DFT results

Compound & Symmetry & System & Method & Theoretical electronic band gap [eV] \\
\hline
Al2AsSb & P-4m2 & +1% uniaxial strain along [110] & GW (G0W0@PBE) & 1.17 \\